DFT results

Crystal	Case	Functional	Remark	Bond dissociation energy D_0 [eV]
gas-phase dissociation AlCl3(SMe2) → AlCl2(SMe2) + Cl	-	PBE0-D3(BJ)//ωB97X-D3(BJ)	not checked against measurements	5.13
the gas-phase dissociation 1,2,4,5-C6H2F4 → C6H2F3 (SMILES Fc1[c]cc(F)c(F)c1) + F	parent molecule: 1,2,4,5-tetrafluorobenzene	PBE0-D3(BJ)//ωB97X-D3(BJ)	not checked against measurements	5.26
gas-phase dissociation TiMeCl3 → TiMeCl2 + Cl	-	CCSD(T)//ωB97X-D3(BJ)	not checked against measurements; some of this molecule's thresholds have a large triples correction	4.33
cleavage of the ZrFCl–F bond in gas-phase ZrF₂Cl	-	PBE0-D3(BJ)//ωB97X-D3(BJ)	not checked against measurements	6.74
the gas-phase dissociation ZnMeBr → ZnBr + CH3	-	PBE0-D3(BJ)//ωB97X-D3(BJ)	not checked against measurements	3.04
gas-phase dissociation InMe(NHMe) → In(NHMe) + CH3	-	B2GP-PLYP-D3(BJ)//ωB97X-D3(BJ)	not checked against measurements	0.72
the gas-phase dissociation SnCl3(NH2) → SnCl3 + NH2	-	ωB97M-V//ωB97X-D3(BJ)	not checked against measurements	3.03
gas-phase dissociation BHMeCl → BMeCl + H	-	B2GP-PLYP-D3(BJ)//ωB97X-D3(BJ)	not checked against measurements	4.36
gas-phase dissociation TaO(OMe) → TaO + OCH3	-	CCSD(T)//ωB97X-D3(BJ)	not checked against measurements	4.65
cleavage of the CH₃CO–O bond in gas-phase OAc	parent molecule: the neutral radical of the acetato ligand	CCSD(T)//ωB97X-D3(BJ)	not checked against measurements	4.31
gas-phase dissociation SiF3(acac) → SiF2(acac) + F	acac: acetylacetonato	B2GP-PLYP-D3(BJ)//ωB97X-D3(BJ)	not checked against measurements	5.06
gas-phase dissociation BCl(NMe3) → BCl + NMe3	-	CCSD(T)//ωB97X-D3(BJ)	not checked against measurements	0.54
the gas-phase dissociation SnHI3 → SnHI2 + I	-	PBE0-D3(BJ)//ωB97X-D3(BJ)	not checked against measurements	2.47
the gas-phase dissociation Hdmae → dmae + H	parent molecule: 2-dimethylaminoethanol, dmae: 2-dimethylaminoethoxyl radical	ωB97M-V//ωB97X-D3(BJ)	not checked against measurements	4.41
the gas-phase dissociation CHCl2Br → CHCl2 + Br	-	PBE0-D3(BJ)//ωB97X-D3(BJ)	not checked against measurements	2.42
cleavage of the NiF–O bond in gas-phase NiOF	-	B2GP-PLYP-D3(BJ)//ωB97X-D3(BJ)	not checked against measurements	3.93
the gas-phase dissociation Te(NMe2) → Te + NMe2	-	B2GP-PLYP-D3(BJ)//ωB97X-D3(BJ)	not checked against measurements	1.91
gas-phase dissociation MoO(OMe) → Mo(OMe) + O	-	B2GP-PLYP-D3(BJ)//ωB97X-D3(BJ)	not checked against measurements	6.96
gas-phase dissociation Hf(iPr)Cl3 → Hf(iPr)Cl2 + Cl	-	PBE0-D3(BJ)//ωB97X-D3(BJ)	not checked against measurements	5.41
cleavage of the Zn(OH)–F bond in gas-phase ZnF(OH)	-	PBE0-D3(BJ)//ωB97X-D3(BJ)	not checked against measurements	5.09
gas-phase dissociation Mo(EtCp)(CO)2 → Mo(CO)2 + EtCp	-	PBE0-D3(BJ)//ωB97X-D3(BJ)	not checked against measurements; a ground state's spin is unsure	4.31
the gas-phase dissociation ReO(OMe) → ReO + OCH3	-	r2SCAN-D4//ωB97X-D3(BJ)	not checked against measurements; a ground state's spin is unsure; lacks the spin-orbit correction	4.70
the gas-phase dissociation CHCl → CH + Cl	-	r2SCAN-D4//ωB97X-D3(BJ)	not checked against measurements; a ground state's spin is unsure	4.32
bond scission in a free WCl₃(OH) molecule to form WCl₃ and OH	-	B2GP-PLYP-D3(BJ)//ωB97X-D3(BJ)	not checked against measurements	4.23